PET-OMat-S (machine-learned potential) run on Mn₂Pd₉Zr (space group P4/mmm, No. 123) finished: VRH shear modulus G = 59.46 GPa, modulus of elasticity (Hill average) = 156.8 GPa, elastic stiffness coefficient c11 = 192.5 GPa, elastic stiffness coefficient c12 = 121.6 GPa, elastic stiffness coefficient c13 = 121.3 GPa, elastic stiffness coefficient c33 = 184.9 GPa
SevenNet-0 (machine-learned potential) run on GeLi₂SnTe₄ (space group Cm, No. 8) finished: VRH shear modulus G = 6.58 GPa, modulus of elasticity (Hill average) = 17.55 GPa, polycrystalline Poisson's ratio ν (Hill average) = 0.333, speed of sound (longitudinal, polycrystalline) = 2.310 km s⁻¹, S-wave velocity of the polycrystalline material = 1.156 km s⁻¹, ΘD (elastic) = 124.0 K
PBEsol run on Au₆ScZn (space group P4/mmm, No. 123), on the lattice of TiAu6Zn finished: electronic density of states near the Fermi level (within about 0.2 eV) = 0.542 states/eV per atom
r²SCAN run on CdF₆Mo (space group R3̄, No. 148), +1.6% biaxial strain in the (0001) plane, other dimensions held finished: largest local magnetic moment (spin contribution) = 1.283 μ_B
r²SCAN run on Cu₄RhTi (space group F4̄3m, No. 216) finished: electronic density of states near the Fermi level (within about 0.2 eV) = 0.731 states/eV per atom
HSE12s run on CuMnRbTe₂ (space group I4̄m2, No. 119) finished: largest local magnetic moment (spin contribution) = 4.540 μ_B
SCAN+rVV10 run on Al₄GaInN₂P₄ (space group Cm, No. 8) finished: computed lowest direct bandgap = 1.094 eV
PBEsol run on V3Re4Si (space group Pmmm) finished: electronic density of states near the Fermi level (within about 0.2 eV) = 0.527 states/eV per atom